crystal; system; method; remark; bond length C-N [Å]; bond length C-C [Å]; height above the adsorbate-free surface's top heavy atom [Å]
(0001)-oriented α-Al₂O₃ with its surface hydroxylated to 15.3 bridging OH per nm²; "C atom (in C8H17Cu2N2; bonded to 2 N and C) of the adsorbed product of the step O-H* + [Cu(iPr-amd)]2 → O-Cu2(iPr-amd)* + HiPr-amd (iPr-amd = N,N'-diisopropylacetamidinato), coverage 0.73 per nm²"; r2SCAN+rVV10; the product may have lower forms; 1.33; 1.51; 4.1